Crystal  Case  Method  Remark  Mean Y–Cl bond distance [Å]  Average yttrium–water bond length [Å]  Total number of HBs donated to the outer solvating waters  Number of hydrogen bonds accepted from outer-sphere water molecules
[YCl(H$_{2}$O)$_{7}$]2+ cation in aqueous media  dodecahedral ligand environment, total spin 0  B3LYP-D4/C-PCM with 12 explicit outer waters  a species may have a lower form  2.875  2.419  14  7
aqueous [YCl2(H2O)6]⁺  dodecahedral, singlet  B3LYP-D4/C-PCM with 12 explicit outer waters  -  2.851  2.409  10  7